First-principles data

Crystal; Space group; Theory; Result
HfCd; P4/nmm; r²SCAN; "field gradient Vzz (Hf) -1.95 ×10²¹ V/m²; field gradient's asymmetry (Hf) 0.00; quadrupole coupling size (Hf) 159 MHz; highest NQR line (Hf) 34.0 MHz; field gradient Vzz (Cd) -6.73 ×10²¹ V/m²; field gradient's asymmetry (Cd) 0.00"
rhombohedral Ag2 Bi1 O6 Te1; R3̄, No. 148; r²SCAN; "field gradient Vzz (Te) -0.35 ×10²¹ V/m²; field gradient's asymmetry (Te) 0.00; field gradient Vzz (O) 11.9 ×10²¹ V/m²; field gradient's asymmetry (O) 0.67; quadrupole coupling size (O) 7.34 MHz; highest NQR line (O) 2.05 MHz"
rhombohedral O7 Pa2 Th1; R3̄m, No. 166; r²SCAN; "field gradient Vzz (Th) -4.89 ×10²¹ V/m²; field gradient's asymmetry (Th) 0.00; quadrupole coupling size (Th) 368 MHz; highest NQR line (Th) 110 MHz; field gradient Vzz (Pa) 2.54 ×10²¹ V/m²; field gradient's asymmetry (Pa) 0.00"
cubic B1 Ir6 Y2; Fm3̄m, No. 225; r²SCAN; "field gradient Vzz (Y) 0.00 ×10²¹ V/m²; field gradient Vzz (B) 0.00 ×10²¹ V/m²"
orthorhombic Ca2 Ir2 Pu1; Immm, No. 71; r²SCAN; "field gradient Vzz (Ca) 1.88 ×10²¹ V/m²; field gradient's asymmetry (Ca) 0.39; quadrupole coupling size (Ca) 1.85 MHz; highest NQR line (Ca) 0.390 MHz"
Fr2PtSe2; Immm; r2SCAN+rVV10; "field gradient Vzz (Fr) -18.9 ×10²¹ V/m²; field gradient's asymmetry (Fr) 0.90; field gradient Vzz (Se) -24.5 ×10²¹ V/m²; field gradient's asymmetry (Se) 0.46"
AuAs2; Pnnm; r²SCAN; "field gradient Vzz (As) 2.49 ×10²¹ V/m²; field gradient's asymmetry (As) 0.98; quadrupole coupling size (As) 18.7 MHz; highest NQR line (As) 10.8 MHz"
trigonal As4 Ca3 Ni2 Zn2; P3̄m1, No. 164; r²SCAN; "field gradient Vzz (Zn) 1.80 ×10²¹ V/m²; field gradient's asymmetry (Zn) 0.00; quadrupole coupling size (Zn) 5.32 MHz; highest NQR line (Zn) 1.60 MHz"
rhombohedral Be3 Ni4 Si1; R3̄m, No. 166; r²SCAN; "field gradient Vzz (Si) -0.36 ×10²¹ V/m²; field gradient's asymmetry (Si) 0.00"
orthorhombic Au1 La1 O1 Se1; Cmme, No. 67; r²SCAN; "field gradient Vzz (La) 10.5 ×10²¹ V/m²; field gradient's asymmetry (La) 0.53; quadrupole coupling size (La) 52.4 MHz; highest NQR line (La) 10.9 MHz; field gradient Vzz (O) 0.31 ×10²¹ V/m²; field gradient's asymmetry (O) 0.62"
tetragonal Fe1 Pt1 Ti2; P4/mmm, No. 123; r²SCAN; "field gradient Vzz (Ti) 0.06 ×10²¹ V/m²; field gradient's asymmetry (Ti) 0.00; quadrupole coupling size (Ti) 0.330 MHz; highest NQR line (Ti) 0.071 MHz; field gradient Vzz (Fe) 1.99 ×10²¹ V/m²; field gradient's asymmetry (Fe) 0.00"
monoclinic Br1 Cl2 Ga1 Pb1; P2₁/m, No. 11; r2SCAN+rVV10; "field gradient Vzz (Pb) 2.24 ×10²¹ V/m²; field gradient's asymmetry (Pb) 0.37; field gradient Vzz (Ga) -3.03 ×10²¹ V/m²; field gradient's asymmetry (Ga) 0.50; quadrupole coupling size (Ga) 12.5 MHz; highest NQR line (Ga) 6.53 MHz"